Computed values

DFT (PBEsol) predicts that KFeCl4 [P21/c] (spins ferromagnetic) has a heat of formation of -1.22 eV/atom. DFT (PBE) predicts that WMo3N4 [P3m1] (P3m1 order with 6% unlike pairs) (remark: doubtful: it includes the strain energy of another functional's geometry) has a heat of formation of -0.35 eV/atom.